Calculated properties

ordered K0.5Na0.5F (No. 166) was studied in DFT (r2SCAN), where its formation energy equals -2.9 eV per atom.
Within r²SCAN+rVV10, C12H12CoN10O10S2 (No. 2) is found to have a distance to the next valence band of its spin of 0.09 eV and a distance to the valence top of the other spin of 0.27 eV.
Within DFT (r2SCAN), AgZn2GaSe4 (No. 121) is found to have a field gradient Vzz (Ga) of -1.57 ×10²¹ V/m², a field gradient's asymmetry (Ga) of 0.00, a quadrupole coupling size (Ga) of 6.48 MHz, a highest NQR line (Ga) of 3.24 MHz, a field gradient Vzz (Se) of -13.3 ×10²¹ V/m² and a field gradient's asymmetry (Se) of 0.97.
Within DFT (r2SCAN), CaMgZn4 (F-43m) is found to have an interband ε2 (0.5 eV) of 106, an interband ε2 (0.75 eV) of 70, an interband ε2 (1 eV) of 29, an interband ε2 (1.25 eV) of 26, an interband ε2 (1.5 eV) of 36 and an interband ε2 (2 eV) of 26.
Within DFT (r2SCAN), AgIn2S3Cl (R-3m) is found to have a mean Bader basin volume (Ag) of 21.8 Å³, a mean Bader basin volume (In) of 15.5 Å³, a mean Bader basin volume (S) of 27.0 Å³ and a mean Bader basin volume (Cl) of 29.3 Å³.
Within DFT (r2SCAN), LaPd2Si (No. 63) is found to have an interband ε2 (0.5 eV) of 54, an interband ε2 (0.75 eV) of 40, an interband ε2 (1 eV) of 23, an interband ε2 (1.25 eV) of 18, an interband ε2 (1.5 eV) of 16 and an interband ε2 (2 eV) of 12.
CaLaFeVO6 (No. 1) was studied in r²SCAN+U shifted to the HSE06 gap, where its refractive index at 589 nm (at 26° from c) equals 2.31, its refractive index at 589 nm (at 18° from a) equals 2.37 and its refractive index at 589 nm (at 21° from b) equals 2.39.
Ti2V2Mo3 (No. 166) was studied in DFT (r2SCAN) (remark: metallic, and in good metals electrons carry most of the heat), where its bulk over shear modulus equals 2.72, its longitudinal sound speed equals 5.92 km/s, its transverse sound speed equals 2.94 km/s, its mean sound speed equals 3.30 km/s, its Debye temperature equals 396 K and its minimum lattice thermal conductivity equals 1.1 W/(m K).
Within DFT (r2SCAN), Sc2IrIn8 (No. 123) is found to have a permittivity at 633 nm (ε1) of -5.1 and a permittivity at 633 nm (ε2) of 28.
Within r²SCAN+U, CsK2PuBr6 (No. 14) is found to have an energy above hull of 37 meV/atom and a density of 3.82 g/cm³.
Within DFT (r2SCAN), HfMn5Al7 (No. 44) is found to have a bulk modulus of 102 GPa.
Within DFT (r2SCAN), AgBiPdS3 (No. 19) is found to have an electrons per atom (filled shells, Ag 4d) of 9.8, a band centre from the valence band top (filled shells, Ag 4d) of -3.39 eV, an electrons per atom (filled shells, Bi 6s) of 1.9, a band centre from the valence band top (filled shells, Bi 6s) of -10.49 eV, an electrons per atom (filled shells, Bi 6p) of 2.3 and an electrons per atom (filled shells, Pd 4d) of 8.9.